Q: What does B2GP-PLYP-D3(BJ)//ωB97X-D3(BJ) give for the BCl(NH$_2$)⁻ + NH$_2$ channel of dissociative attachment to BCl(NH$_2$)$_2$ in the gas phase (remark: not checked against measurements)?
A: The thermochemical threshold E$_{th}$(0 K) is 4.87 eV.

Task: estimate the PBE0-D3(BJ)//ωB97X-D3(BJ) result for the gas-phase ion-pair formation e⁻ + 1,2,4,5-C6H2F4 → C6HF4⁺ (SMILES Fc1[c]c(F)c(F)cc1F) + H⁻ + e⁻ (parent molecule: 1,2,4,5-tetrafluorobenzene) (remark: not checked against measurements; a ground state's spin is unsure).
Answer: thermochemical threshold E$_{th}$(0 K) 13.57 eV

Task: estimate the ωB97M-V//ωB97X-D3(BJ) result for the gas-phase dissociative electron attachment e⁻ + SiMeBr3 → SiMeBr2 + Br⁻ (remark: not checked against measurements).
Answer: thermochemical threshold E$_{th}$(0 K) 0.73 eV

Q: What does ωB97M-V//ωB97X-D3(BJ) give for the gas-phase ion-pair formation e⁻ + AlMe2Cl → AlMeCl⁺ + CH3⁻ + e⁻ (remark: not checked against measurements)?
A: The thermochemical threshold E$_{th}$(0 K) is 10.40 eV.

Task: estimate the ωB97M-V//ωB97X-D3(BJ) result for the gas-phase dissociative ionization e⁻ + AlF3(OMe2) → AlF2(OMe2)⁺ + F + 2 e⁻ (remark: not checked against measurements).
Answer: thermochemical threshold E$_{th}$(0 K) 13.08 eV

Task: estimate the CCSD(T)//ωB97X-D3(BJ) result for the gas-phase dissociative ionization e⁻ + AlMe3(OMe2) → AlMe3 + Me2O⁺ + 2 e⁻ (remark: not checked against measurements).
Answer: thermochemical threshold E$_{th}$(0 K) 10.80 eV

Q: What does CCSD(T)//ωB97X-D3(BJ) give for dissociative electron attachment to gas-phase Mg(OAc) giving OAc⁻ and Mg (remark: not checked against measurements)?
A: The thermochemical threshold E$_{th}$(0 K) is 0.46 eV.

Q: What does ωB97M-V//ωB97X-D3(BJ) give for the polar dissociation of an isolated GaCl$_2$Br molecule to GaCl$_2$⁺ and Br⁻ by electron impact (remark: not checked against measurements)?
A: The thermochemical threshold E$_{th}$(0 K) is 8.36 eV.

Task: estimate the B2GP-PLYP-D3(BJ)//ωB97X-D3(BJ) result for the gas-phase dissociative ionization e⁻ + CF3CHFCF3 → i-C3F7⁺ + H + 2 e⁻ (parent molecule: 1,1,1,2,3,3,3-heptafluoropropane) (remark: this method's mean absolute error is over its lab check's limit).
Answer: thermochemical threshold E$_{th}$(0 K) 14.32 eV

Task: estimate the B2GP-PLYP-D3(BJ)//ωB97X-D3(BJ) result for the gas-phase dissociative electron attachment e⁻ + YCl3(PH3) → YCl2(PH3) + Cl⁻ (remark: not checked against measurements).
Answer: thermochemical threshold E$_{th}$(0 K) 2.32 eV

Task: estimate the CCSD(T)//ωB97X-D3(BJ) result for the gas-phase dissociative electron attachment e⁻ + TiEtCl2 → TiCl2 + C2H5⁻ (remark: not checked against measurements).
Answer: thermochemical threshold E$_{th}$(0 K) 2.73 eV

Q: What does ωB97M-V//ωB97X-D3(BJ) give for the gas-phase dissociative electron attachment e⁻ + GeCp2 → GeCp⁻ (rearranged) + Cp (remark: not checked against measurements)?
A: The thermochemical threshold E$_{th}$(0 K) is 2.17 eV.

Task: estimate the r2SCAN-D4//ωB97X-D3(BJ) result for the gas-phase dissociative ionization e⁻ + Zr(OtBu)4 → Zr(OtBu)3 + OtBu⁺ (rearranged) + 2 e⁻ (remark: not checked against measurements).
Answer: thermochemical threshold E$_{th}$(0 K) 10.72 eV

Task: estimate the B2GP-PLYP-D3(BJ)//ωB97X-D3(BJ) result for the gas-phase EI fragmentation MoO$_2$(NH$_2$) + e⁻ → [MoO(NH$_2$)]⁺ + O + 2e⁻ (remark: not checked against measurements).
Answer: thermochemical threshold E$_{th}$(0 K) 14.33 eV

Task: estimate the CCSD(T)//ωB97X-D3(BJ) result for the gas-phase EI fragmentation of Zn(allyl) giving Zn⁺ + allyl• + 2e⁻ (remark: not checked against measurements).
Answer: thermochemical threshold E$_{th}$(0 K) 9.53 eV

Q: What does B2GP-PLYP-D3(BJ)//ωB97X-D3(BJ) give for the gas-phase dissociative ionization e⁻ + MoO2Br → MoOBr⁺ + O + 2 e⁻ (remark: not checked against measurements)?
A: The thermochemical threshold E$_{th}$(0 K) is 14.58 eV.